We ran LDA (VWN) on Pt2Si3 (space group P63/mmc) (+1% strain applied along the [11-20] axis) and found that its D(E) averaged from about 0.2 eV below to about 0.2 eV above EF is 0.304 states/eV per atom.
We ran LDA on FeTi2Ga2 (space group P4/mbm) and found that its D(E) averaged from about 0.2 eV below to about 0.2 eV above EF is 0.614 states/eV per atom, its spin polarization near EF is 0.20 %, its maximum site-projected spin moment is 1.262 μB, its magnetocrystalline anisotropy energy (positive for an easy axis) is 0.001 meV atom⁻¹, its Ku is 0.009 MJ/m³ and its orbital contribution to the magnetic moment of the most magnetic element is 0.053 μB.